DFT results

When ZnPb$_5$STe$_5$ (space group P3m1, no. 156) is calculated with r2SCAN meta-GGA, the electron effective mass is 0.45 m₀.
When C$_8$H$_{18}$N$_2$Te$_4$ (space group C2/m, no. 12) (at a pressure of 1 GPa) is calculated with r²SCAN+D3(BJ), the theoretical density is 2.875 g/cm³, the mean nearest-neighbour (NN) spacing is 1.227 Å, the shortest center-to-vertex distance in the C coordination polyhedron is 1.087 Å, the longest C–X distance (X = first-shell neighbor) is 1.493 Å and the relative volume variation is -14.73 %.
When Ga3AuO6 (space group P-1) (on the lattice of Sc3AuO6) is calculated with r2SCAN meta-GGA (remark: doubtful), the electron effective mass is 0.23 m₀.
We ran mBEEF on Pt$_4$CoFe$_3$ (space group C2/m, no. 12) (remark: doubtful: it includes the strain energy of another functional's geometry) and found that its ΔE$_f$ is -0.39 eV per atom.
When AuNi$_6$Ir (space group P4/mmm, no. 123) (in the unit cell of IrNi$_6$Cu) is calculated with r2SCAN meta-GGA, the electronic DOS in a window of about ±0.2 eV centered on the Fermi energy is 1.084 states/eV per atom, the spin polarization ratio near the Fermi energy is -60.49 % and the maximum atom-resolved spin moment is 0.846 μ_B.
When gamma-FeSi$_2$ is calculated with PBEsol+DMFT, the largest local d moment surviving at long times in the paramagnet is 0.305 μ_B, the largest instantaneous d-shell magnetic moment is 1.602 μ_B and the quasiparticle mass enhancement is 1.340.
We ran HISS on InNb$_2$Ti (space group P4$_2$/mmc, no. 131) and found that its electronic DOS in a window of about ±0.2 eV centered on the Fermi energy is 0.889 states/eV per atom.
We ran DFT-LDA on Cs3ReO4 (space group I-42m) and found that its calculated smallest valence-to-conduction band gap at the same k-point is 1.839 eV.
When Ga$_3$PAs$_2$ (space group C2/m, no. 12) (C2/m ordered phase, 50% dissimilar pairs) is calculated with BEEF-vdW, the electronic DOS in a window of about ±0.4 eV centered on the Fermi energy is 0.490 states/eV per atom and the total energy with respect to the C2/m configuration with 56% unlike-atom pairs is -4.811 meV per atom.
We ran vdW-DF on Mn$_3$Mg$_3$Se$_2$Te$_4$ (space group P3m1, no. 156) and found that its maximum atom-resolved spin moment is 4.707 μ_B.
We ran r²SCAN+SOC on PbSnS2 (space group Amm2) (on the lattice of PbSnSe2) and found that its electron effective mass is 0.19 m₀.
We ran EV93 on Cs2GeCl3Br (space group I4mm) and found that its m$_h$* (harmonic average over directions) is 0.259 m₀.
We ran DFT (PBEsol) on Ta$_2$TiSiC$_4$ (space group R3m, no. 160) and found that its volume is 10.1 Å³ per atom.
When AgY$_4$Mg$_3$ (space group P4/mmm, no. 123) is calculated with AM05 (remark: doubtful: it includes the strain energy of another functional's geometry), the ΔE$_f$ is -0.14 eV per atom.
We ran PET-OMat-S (machine-learned potential) on MnFePtNi5 (space group P4/mmm) and found that its G$_{VRH}$ is 91.84 GPa, its Young's modulus E in the Hill approximation is 213.8 GPa, its elastic stiffness coefficient c$_{11}$ is 177.4 GPa, its elastic stiffness coefficient c$_{12}$ is 65.00 GPa, its elastic stiffness coefficient c$_{13}$ is 72.37 GPa and its elastic stiffness coefficient c$_{33}$ is 180.9 GPa.
We ran r2SCAN meta-GGA on Sc$_2$YSi$_4$ (space group Immm, no. 71) and found that its volume is 18.4 Å³ per atom.